DFT results

Sc4NiC2 (space group Cmcm, No. 63) by DFT-r2SCAN → nearest-neighbour bond length d(Sc–C) 2.28 Å, nearest-neighbour bond length d(Sc–Ni) 2.57 Å
Sc6Ir5Ga (space group Immm, No. 71) by DFT-r2SCAN → L* 75, CIELAB a* 6, CIELAB b* 20, C* 21
W2Ir3Ga (space group P4/mmm, No. 123) by DFT-r2SCAN → G 162 GPa, Young's modulus (Y) 414 GPa, negative ratio of transverse to axial strain 0.28, theoretical density 19.3 g/cm3, bulk modulus 311 GPa, universal anisotropy index (5G_V/GR + KV/KR − 6) 0.41
Rb2NaTlCl6 (space group P21/c, No. 14) by r2SCAN+rVV10 shifted to the HSE06 gap → photon energy at which the direct absorption coefficient reaches 1 μm⁻¹ 3.68 eV, calculated absorption onset energy minus bandgap 0.20 eV, photon energy at which the direct absorption coefficient reaches 10 μm⁻¹ 3.98 eV, direct optical absorption coefficient α at λ = 589 nm 0.00 per μm, η_max of an ideal 0.5 μm thick solar cell (direct transitions only) 0.6 %
C15H14O2S (space group P-1, No. 2) by r2SCAN + SOC → spin splitting ΔEVB 0.00 meV, valence-band spin-splitting constant 0.00 eV Å, spin-splitting energy ΔE (CB) 0.00 meV, SOC-induced spin-splitting parameter α (conduction band) 0.00 eV Å
Au5In2Sb2 (space group P-1, No. 2) by DFT-r2SCAN → spectral extent of optical hyperbolicity 0.00 eV, mean ε2 over 800–2500 nm (interband only, no Drude term) 71
LaYCu4 (space group Immm, No. 71) by DFT-r2SCAN → plasma energy ħω_p 4.36 eV, √⟨v_F²⟩ 5.01 ×10⁵ m/s, ρλ 14.0 ×10⁻¹⁶ Ω m², smallest intraband plasma frequency 3.23 eV, largest principal plasma frequency 5.06 eV, best-axis ρλ 11.2 ×10⁻¹⁶ Ω m²
PdAu6 (space group R-3m, No. 166) by DFT-r2SCAN → mean Bader basin volume V_Bader of Pd 15.5 Å3, mean Bader basin volume V_Bader of Au 17.5 Å3
AgSb2TeSe3 (space group R-3m, No. 166) by r2SCAN+rVV10 → abs. cross section per particle volume (small sphere in water, 400–700 nm) 6.6 μm²/μm³, abs. cross section per particle volume (small sphere in water, 700–1350 nm) 1.7 μm²/μm³
Hg2P3Br (space group Pbcn, No. 60) by DFT-HSE06 → calculated minimum direct energy gap 1.74 eV, calculated band gap with SOC 1.63 eV, calculated SOC-corrected minimum direct gap 1.74 eV
Y2PdCuAl4 (space group Amm2, No. 38) by DFT-r2SCAN → ε1 at 633 nm -0.04, absorptive part ε2 of the complex permittivity for 633 nm light 22
Ti2NbV2B6 (space group Cmmm) by DFT-r2SCAN → ε1 at 633 nm 3.6, absorptive part ε2 of the complex permittivity for 633 nm light 22
(NH4)2VOF4·H2O (space group P21/c, No. 14) by r2SCAN+U+rVV10 → net magnetic moment μ 0.05 μ_B/atom
Ni2GaAl4 (space group R-3m) by DFT-r2SCAN → atomic volume 15.7 Å³ per atom
Na2VF5 (space group C2/c, No. 15) by r2SCAN+U shifted to the HSE06 gap → RI (long-wavelength limit) 1.42, ε∞ 2.01, refractive index at 589 nm 1.43, optical birefringence (λ → ∞) 0.044, birefringence Δn at 589 nm 0.046, Abbe no. 69
Fe2Co (space group Cmcm) by DFT-r2SCAN (remark: metallic, and in good metals electrons carry most of the heat) → ratio of bulk modulus to shear modulus 1.81, speed of sound (longitudinal) 6.40 km s⁻¹, transverse sound velocity 3.61 km s⁻¹, average acoustic velocity 4.01 km s⁻¹, Debye temperature (ΘD) 530 K, κ_min 1.5 W/m·K